- LaCaAuAg (F-43m): DFT (PBEsol) bulk modulus 62 GPa
- H4 K1 N1 S4 W1 (I4̄): optPBE-vdW lowest optical phonon at the zone centre (negative if imaginary) 42.51 cm⁻¹
- Al3 In1 N3 P1 (Pm), (001) in-plane biaxial strain of -0.75%: SevenNet-0+D3(BJ) (machine-learned potential) energy relative to the unstrained cell 0.875 meV/atom, mean in-plane stress, positive in tension -1.348 GPa
- ordered Ga₀.₇₅Al₀.₂₅P (P4̄m2): DD-r2SCANH+SOC computed band gap 2.40 eV
- Sr2Ag3AuAl6 (P-6m2): r2SCAN meta-GGA volume 20.1 Å³/atom
- Zn2STe (P-4m2), -0.8% uniaxial strain along [001]: HSE06 hybrid DFT computed band gap 1.94 eV [observed: unstrained ZnS0.5Te0.5 (alloy): band gap = 2.36 eV]
- As1 Ba1 H1 Hg1 (P4/nmm), (001) in-plane biaxial strain of -0.5%: HSE03 (remark: doubtful: it relaxed to a cell whose proportions differ from the given one's by over 8%) density of states within about 0.2 eV of the Fermi level 0.070 states/eV per atom, energy relative to the unstrained cell 0.251 meV/atom, mean in-plane stress, positive in tension -0.357 GPa
- MgZr3Cu2NiAl2 (Amm2): DFT (PBEsol) resistivity at 300 K 73.8 μΩ cm